{"formula": "gas-phase oxidative addition Ir(EtCp)(CO) + NH3 → IrH(EtCp)(NH2)(CO)", "xc": "ωB97X-D3(BJ)", "entropy of reaction at 298 K and 1 bar [J/(mol K)]": -173.9, "zero-point energy correction to the reaction enthalpy [kJ/mol]": 6.2}
{"formula": "gas-phase reaction Mo(N(CH3)2)4 + cyclo[NHSiH2NHSiH2] → Mo(NHSiH2NHSiH2N(CH3)2)(N(CH3)2)3", "case": "second reactant: a molecular model of a silazane ring of two Si; surface modeled: silicon nitride", "xc": "ωB97X-D3(BJ)", "remark": "a structure keeps a stray imaginary mode", "entropy of reaction at 298 K and 1 bar [J/(mol K)]": -160.4, "zero-point energy correction to the reaction enthalpy [kJ/mol]": 8.5}
{"formula": "the gas-phase reaction Hf(CH3)2Cp2 + Si(OH)3(Si(OH)3) → Hf(Si(OH)3)(CH3)Cp2 + Si(OH)3(CH3)", "case": "second reactant: a molecular model of an oxygen vacancy, which is an Si-Si bond; surface modeled: silica", "xc": "ωB97X-D3(BJ)", "entropy of reaction at 298 K and 1 bar [J/(mol K)]": 16.1, "zero-point energy correction to the reaction enthalpy [kJ/mol]": 0.4}
{"formula": "gas-phase reaction CH3CH2SH + SiCl(OSiH3)3 → HCl + Si(OSiH3)3(SCH2CH3)", "case": "second reactant: a molecular model of a chloride; surface modeled: silica", "xc": "ωB97X-D3(BJ)", "entropy of reaction at 298 K and 1 bar [J/(mol K)]": -45.8}